| Crystal | Symmetry | System | Theory | E_vac − E_F [eV] |
|---|---|---|---|---|
| rhombohedral NiCo₅Rh | R3m | (112̄0) slab, 5.0 Å thick film | PBEsol | 4.52 |